Simulation summary

Task: estimate the LDA result for WC/HfO₂ (2.3 nm)/SiO₂ (0.7 nm) with 3 N in the oxygen plane.
Answer: gate threshold voltage 0.143 V, decimal logarithm of the gate-oxide leakage current density -5.40 A/cm², effective work function (EWF) 4.35 eV and work of separation W_sep 7.36 J/m^2